When MgZr3Ru2 (P4/mmm) is calculated with DFT-r2SCAN, the lattice constant a is 3.300 Å, the lattice constant c is 10.28 Å, the density is 7.424 g/cm³, the mean distance to the nearest neighbour is 2.857 Å and the mean distance from Zr to its 4 nearest neighbours is 2.828 Å.
When monoclinic Hf3PtS4Se4 (Cm) is calculated with r2SCAN+D3(BJ), the lattice constant a is 24.57 Å, the lattice constant b is 3.666 Å and the lattice constant c is 6.237 Å.
We ran DFT-HSE06 on Mg2Al4Ti2SO11 (P1) (middle pair) and found that its lattice constant a is 7.508 Å, its lattice constant b is 7.650 Å, its lattice constant c is 7.458 Å and its shortest distance between the two S atoms is 3.710 Å.
When Hf_Nb in monoclinic TiNbWAl9 (Cm) (on 1 of 5 sublattice sites) is calculated with DFT-r2SCAN, the lattice constant a is 9.299 Å, the lattice constant b is 3.812 Å, the lattice constant c is 11.42 Å, the mean distance from the doped site to its 12 nearest neighbours is 2.824 Å and the change in volume per atom is 0.556 %.
When rhombohedral Au2Sn3 (R-3c) is calculated with DFT-r2SCAN, the lattice constant a is 7.295 Å and the lattice constant c is 16.26 Å.
We ran DFT-r2SCAN on tetragonal Ta2WB2 (P4/mbm) and found that its lattice constant a is 6.095 Å, its lattice constant c is 3.274 Å, its density is 15.49 g/cm³, its mean distance to the nearest neighbour is 2.232 Å and its shortest distance between two atoms is 1.913 Å.
When trigonal Pt4SSe5Te2 (P3m1) is calculated with r2SCAN+D3(BJ), the lattice constant a is 3.799 Å and the lattice constant c is 20.41 Å.
When Sb_Sn in rhombohedral SrSnO3 (R-3c) (on 1 of 8 sublattice sites) is calculated with DFT-r2SCAN, the lattice constant a is 5.771 Å, the lattice constant c is 13.96 Å, the mean distance from the doped site to its 6 nearest neighbours is 2.019 Å and the change in volume per atom is 1.196 %.
When cubic Sr3Ta4O12 (Im-3) is calculated with DFT-r2SCAN, the lattice constant a is 7.986 Å.
We ran rVV10 on Bi_Ta in rhombohedral TaS2 (R-3m) (on 1 of 8 sublattice sites) and found that its lattice constant a is 3.521 Å, its lattice constant c is 35.59 Å, its mean distance from the doped site to its 6 nearest neighbours is 2.692 Å and its change in volume per atom is 5.198 %.
We ran DFT-PBEsol on hexagonal FeCo5 (P-62m) and found that its lattice constant a is 4.262 Å and its lattice constant c is 4.007 Å.
When trigonal Y3PtAuAgIn3 (P3) is calculated with DFT-r2SCAN, the lattice constant a is 7.850 Å and the lattice constant c is 3.776 Å.
We ran DFT-r2SCAN on Zn substituting for Ga in GaAl2P3 (P21) (1 in 4) and found that its lattice constant a is 3.846 Å, its lattice constant b is 6.364 Å, its lattice constant c is 10.20 Å, its mean distance from the doped site to its 4 nearest neighbours is 2.361 Å and its change in volume per atom is -0.200 %.
When Au substituting for Pd in SrMg4Pd2 (P42/mnm) (1 in 8) is calculated with DFT-r2SCAN, the lattice constant a is 8.350 Å, the lattice constant c is 4.419 Å, the mean distance from the doped site to its 6 nearest neighbours is 2.802 Å and the change in volume per atom is 0.538 %.
We ran DFT-r2SCAN on In_Sn in tetragonal Pd2CuSn (P4/mmm) (on 1 of 8 sublattice sites) and found that its lattice constant a is 3.981 Å, its lattice constant c is 7.762 Å, its mean distance from the doped site to its 12 nearest neighbours is 2.798 Å and its change in volume per atom is -0.164 %.
When Ga substituting for Sn in La2SnO5 (Pbam) (1 in 4) is calculated with DFT-r2SCAN, the lattice constant a is 6.585 Å, the lattice constant b is 9.622 Å, the lattice constant c is 3.402 Å, the mean distance from the doped site to its 6 nearest neighbours is 2.088 Å and the change in volume per atom is -1.124 %.
When O_N (next to 2 Al and 2 Ga) in monoclinic Ga3Al2N2P3 (Cm) (on 1 of 6 sublattice sites) is calculated with DFT-r2SCAN, the lattice constant a is 11.98 Å, the lattice constant b is 3.587 Å, the lattice constant c is 8.752 Å, the mean distance from the doped site to its 4 nearest neighbours is 2.091 Å and the change in volume per atom is 0.440 %.
When Ba substituting for La in LaCuO3 (R-3c) (1 in 8) is calculated with DFT-r2SCAN, the lattice constant a is 5.475 Å, the lattice constant c is 13.27 Å, the mean distance from the doped site to its 9 nearest neighbours is 2.780 Å and the change in volume per atom is 0.349 %.
When B substituting for C (next to 3 Cr and 3 Hf) in Hf3CrAl2C2 (P3m1) (1 in 8) is calculated with DFT-r2SCAN, the lattice constant a is 3.204 Å, the lattice constant c is 13.92 Å, the mean distance from the doped site to its 6 nearest neighbours is 2.216 Å and the change in volume per atom is 0.081 %.
When a thin film exposing the (100) face of LuFe4Ge2 (film thickness ~10 Å) is calculated with DFT-PBEsol, the lattice constant a is 3.755 Å, the lattice constant b is 7.033 Å, the mean distance to the nearest neighbour is 2.373 Å and the height between the outermost atoms is 10.27 Å.
We ran DFT-r2SCAN on Al_Mg (next to 5 Mg, 8 Rh and 1 Sc) in tetragonal Mg4ScRh5 (P4/mmm) (on 1 of 16 sublattice sites) and found that its lattice constant a is 3.123 Å, its lattice constant c is 15.40 Å, its mean distance from the doped site to its 14 nearest neighbours is 2.834 Å and its change in volume per atom is -0.590 %.
Experiment gives MgSe (P63mc) a = 4.145, c = 6.723 Å (hexagonal). When wurtzite MgSe (P6_3mc) is calculated with DFT-r2SCAN, the lattice constant a is 4.216 Å and the lattice constant c is 6.806 Å.
We ran DFT-r2SCAN on Co5Ge (Cmmm) and found that its lattice constant a is 3.603 Å, its lattice constant b is 10.45 Å and its lattice constant c is 3.610 Å.
We ran DFT-r2SCAN on In_Al in tetragonal La6AlBi (P4/mmm) (on 1 of 4 sublattice sites) and found that its lattice constant a is 5.041 Å, its lattice constant c is 10.10 Å, its mean distance from the doped site to its 12 nearest neighbours is 3.591 Å and its change in volume per atom is 0.641 %.